DFT results

DFT-LDA gives Cs2CuScCl6 (space group P-3m1) (remark: doubtful) a hole conductivity effective mass (directional harmonic mean) of 5.715 m₀.